First-principles data

* NbZrTa2Si3Ge (space group Pm), 1/1 superlattice: PBEsol E_form -0.4 eV/atom
* MoSe2 (molybdenum(IV) selenide), atomically thin sheet, two monolayers stacked with a 180° twist, selenium above selenium: PBE+D2 adhesion energy between the two layers 0.229 J m⁻²
* Ni-W-Nb-Mo compound NiWNb2Mo4 (space group P4/mmm), 1/1 superlattice: PBE K0 226 GPa
* GeZnO2 (space group P4mm): rev-vdW-DF2 E_form -1.1 eV/atom
* HfZrCN (space group Pm), 2 + 2 superlattice: r2SCAN+rVV10 (remark: doubtful: it includes the strain energy of another functional's geometry) E_form -1.6 eV/atom
* Ag2K4AsP (space group C2/m), 2/2 superlattice: PET-OMAD-S (machine-learned potential) isotropic shear modulus μ (Hill approximation) 12.75 GPa, isotropic Young's modulus in the Voigt–Reuss–Hill (VRH) scheme 32.03 GPa, isotropic Poisson ratio (VRH) 0.256, longitudinal wave speed cL in a polycrystal 3.317 km/s, polycrystalline transverse sound velocity 1.899 km/s, elastic Debye temperature θD 206.7 K
* ruthenium platinum nickel silicide RuPtNi2Si4 (space group Pm), 1/1 superlattice: PET-OMat-S (machine-learned potential) E_form -0.5 eV/atom
* palladium tin lead germanide Pd4SnPbGe2 (space group P21), 2/2 superlattice: LDA density of states within about 0.4 eV of the Fermi energy 0.284 states/eV per atom
* MoS2, sheet, two layers, turned 180°, S over Mo: PBE+D3(BJ) electron affinity (EA) 4.2 eV
* TaNb2N3 (space group Cm): WC density of states within about 0.4 eV of the Fermi energy 0.108 states/eV per atom
* NbTaLiKO6 (space group R3), 2/2 superlattice: SevenNet-l3i5 (machine-learned potential) E_form -2.5 eV/atom
* NbS2 (niobium disulphide), atomically thin sheet, two monolayers stacked with a 180° twist, sulfur above sulfur: LDA WF 6.2 eV